Simulation summary

At the r2SCAN meta-GGA level, ZnPt2Y3 (P4/mmm) shows a unscreened plasma energy of free electrons of 4.75 eV, a least unscreened plasma energy over polarisations of 2.99 eV, a lowest plasmon of 10.81 eV, a plasmonic quality −ε1/ε2 at 633 nm of 0.43, a sunlight absorbed by an opaque piece of 40 % and a daylight through a 10 nm film of 43 %.